r2SCAN meta-GGA run on Mg2B [R3m] finished: B 2p partial density of states at the Fermi level per eV per B atom = 0.23
r2SCAN meta-GGA run on In3PtY3Si2 [P-62m] finished: Y 4d partial density of states at the Fermi level per eV per Y atom = 0.66, Pt 5d partial density of states at the Fermi level per eV per Pt atom = 0.41, In 5s partial density of states at the Fermi level per eV per In atom = 0.092, In 5p partial density of states at the Fermi level per eV per In atom = 0.28, Si 3p partial density of states at the Fermi level per eV per Si atom = 0.19
r²SCAN+rVV10 run on In4HgTe3 [P2/c] finished: Hg 5d partial density of states at the Fermi level per eV per Hg atom = 0.011, In 5s partial density of states at the Fermi level per eV per In atom = 0.17, In 5p partial density of states at the Fermi level per eV per In atom = 0.20, Te 5s partial density of states at the Fermi level per eV per Te atom = 0.020, Te 5p partial density of states at the Fermi level per eV per Te atom = 0.25
r2SCAN meta-GGA run on Ba2AgZn [P4/mmm] finished: Ba 5d partial density of states at the Fermi level per eV per Ba atom = 1.21, Ag 4d partial density of states at the Fermi level per eV per Ag atom = 0.042, Zn 3d partial density of states at the Fermi level per eV per Zn atom = 0.007
r2SCAN meta-GGA run on ScPd3Sn2 [Cmmm] finished: Sc 3d partial density of states at the Fermi level per eV per Sc atom = 0.56, Pd 4d partial density of states at the Fermi level per eV per Pd atom = 0.18, Sn 5s partial density of states at the Fermi level per eV per Sn atom = 0.14, Sn 5p partial density of states at the Fermi level per eV per Sn atom = 0.37
r2SCAN meta-GGA run on Pd4MgLa [F-43m] finished: La 5d partial density of states at the Fermi level per eV per La atom = 0.34, La 4f partial density of states at the Fermi level per eV per La atom = 0.041, Pd 4d partial density of states at the Fermi level per eV per Pd atom = 0.45
r2SCAN meta-GGA run on PtAg6Au12 [R-3] finished: Pt 5d partial density of states at the Fermi level per eV per Pt atom = 0.42, Ag 4d partial density of states at the Fermi level per eV per Ag atom = 0.049, Au 5d partial density of states at the Fermi level per eV per Au atom = 0.089
r2SCAN meta-GGA run on Ba4GeP [I41/amd] finished: Ba 5d partial density of states at the Fermi level per eV per Ba atom = 0.27, Ge 4s partial density of states at the Fermi level per eV per Ge atom = 0.019, Ge 4p partial density of states at the Fermi level per eV per Ge atom = 0.13, P 3p partial density of states at the Fermi level per eV per P atom = 0.038
r2SCAN meta-GGA run on OsPbCa2O6 [R3] finished: Ca 3d partial density of states at the Fermi level per eV per Ca atom = 0.041, Pb 6s partial density of states at the Fermi level per eV per Pb atom = 0.059, Pb 6p partial density of states at the Fermi level per eV per Pb atom = 0.060, Os 5d partial density of states at the Fermi level per eV per Os atom = 1.64, O 2p partial density of states at the Fermi level per eV per O atom = 0.30
r2SCAN meta-GGA run on Mg2AgGa2 [P4/mbm] finished: Ag 4d partial density of states at the Fermi level per eV per Ag atom = 0.046, Ga 4s partial density of states at the Fermi level per eV per Ga atom = 0.060, Ga 4p partial density of states at the Fermi level per eV per Ga atom = 0.50
r2SCAN meta-GGA run on Ni2Sb3Te [Pm] finished: Ni 3d partial density of states at the Fermi level per eV per Ni atom = 0.48, Sb 5s partial density of states at the Fermi level per eV per Sb atom = 0.068, Sb 5p partial density of states at the Fermi level per eV per Sb atom = 0.31, Te 5s partial density of states at the Fermi level per eV per Te atom = 0.039, Te 5p partial density of states at the Fermi level per eV per Te atom = 0.31
r2SCAN meta-GGA run on Al4RhY2Ge2 [I4/mmm] finished: Y 4d partial density of states at the Fermi level per eV per Y atom = 0.49, Rh 4d partial density of states at the Fermi level per eV per Rh atom = 0.14, Al 3p partial density of states at the Fermi level per eV per Al atom = 0.11, Ge 4s partial density of states at the Fermi level per eV per Ge atom = 0.006, Ge 4p partial density of states at the Fermi level per eV per Ge atom = 0.11
r2SCAN meta-GGA run on Ga3Pt2RuSc3 [P-62m] finished: Sc 3d partial density of states at the Fermi level per eV per Sc atom = 0.64, Ru 4d partial density of states at the Fermi level per eV per Ru atom = 0.58, Pt 5d partial density of states at the Fermi level per eV per Pt atom = 0.15, Ga 4s partial density of states at the Fermi level per eV per Ga atom = 0.018, Ga 4p partial density of states at the Fermi level per eV per Ga atom = 0.51
r2SCAN meta-GGA run on SnNbS2 [P-6m2] finished: Sn 5s partial density of states at the Fermi level per eV per Sn atom = 0.065, Sn 5p partial density of states at the Fermi level per eV per Sn atom = 0.29, Nb 4d partial density of states at the Fermi level per eV per Nb atom = 0.44, S 3p partial density of states at the Fermi level per eV per S atom = 0.081
r2SCAN meta-GGA run on Cu2GeSeS2 [Imm2] finished: Cu 3d partial density of states at the Fermi level per eV per Cu atom = 0.019, Ge 4s partial density of states at the Fermi level per eV per Ge atom = 0.003, Ge 4p partial density of states at the Fermi level per eV per Ge atom = 0.003, Se 4p partial density of states at the Fermi level per eV per Se atom = 0.006, S 3p partial density of states at the Fermi level per eV per S atom = 0.017
r²SCAN+rVV10 run on Sc4SrTe6 [Cmcm] finished: Sr 4d partial density of states at the Fermi level per eV per Sr atom = 0.085, Sc 3d partial density of states at the Fermi level per eV per Sc atom = 1.14, Te 5s partial density of states at the Fermi level per eV per Te atom = 0.004, Te 5p partial density of states at the Fermi level per eV per Te atom = 0.069